Simulation summary

Zr2CoNi (space group P21/m), (100) slab, 9.8 Å slab; rVV10 (remark: doubtful: it includes the strain energy of another functional's geometry); surface energy per unit area 1.76 J m⁻²
Pt5NiCu6 (space group Immm), (001) slab, 11.4 Å slab; rMS-RPBEl (remark: doubtful); work function Φ 5.07 eV
MnFePtNi3 (space group P4mm); MACE-MPA-0 (machine-learned potential); wavenumber of the lowest-lying optical phonon at the Brillouin zone centre (negative if imaginary) 80.30 cm^-1
PbTi3O7 (space group P21/m); LDA (remark: doubtful: it includes the strain energy of another functional's geometry); formation energy per atom -3.04 eV atom⁻¹
L10 NiMn; LDA; density of electronic states g(E) within roughly 0.4 eV on either side of the Fermi level 1.033 states/eV per atom; spin polarisation in the vicinity of the Fermi level -20.36 %; highest spin magnetic moment among all atomic sites 3.267 μ_B; magnetocrystalline anisotropy energy (positive for an easy axis) 0.000 meV/atom; Ku 0.000 MJ/m³; orbital contribution to the magnetic moment of the most magnetic element 0.013 μ_B
LaTi7Ni4 (space group I-4m2), middle pair; r²SCAN; density of electronic states g(E) within roughly 0.4 eV on either side of the Fermi level 1.311 states/eV per atom
Nb2O2F3 (space group C2/c), (001) slab, 10.7 Å slab; HSE06; calculated band-gap energy 1.02 eV
MnPdP (space group P31m), neutral P-on-Mn antisite, 27-atom cell, from the pure elements; r²SCAN; formation enthalpy 2.64 eV